Si(110)–SiO2 interface, Si atom (bonded to 4 Si at 2.35 to 2.36 Å; 3.0 Å from the defect's centre; 6.5 Å into the Si from the interface) at interstitial H (charge +1; 7.6 Å into the Si from the interface) in a stack by r2SCAN ΔSCF on HSE06 geometries (remark: atoms' shifts narrowly missed their lab check; one small model of the interface; the frozen core made Si's shifts 12% too large in test molecules) => change in the same atom's Si 2p binding energy on introducing the defect 0.39 eV